Computed values

With HSE06 on r2SCAN geometries, we obtain for an H atom (of a hydroxyl; nearest O at 0.982 and 1.93 Å; its O has Ga at 1.86 Å (which has 5 O), In at 2.14 Å (5 O)) at interstitial H (charge -1; as a hydroxyl; nearest metals Ga at 2.3 Å, In at 2.8 Å, In at 2.9 Å, In at 3.2 Å and In at 3.3 Å) in amorphous InGaZnO4 (remark: such values missed their lab check, which had only other elements; a learned potential made the glass; it may ionize in a larger cell; metals trap two of the electrons, and in HSE06 such forms are almost never as stable as charge +1) a quadrupole coupling C_Q of ²H of 0.244 MHz and a field-gradient asymmetry η of 0.08.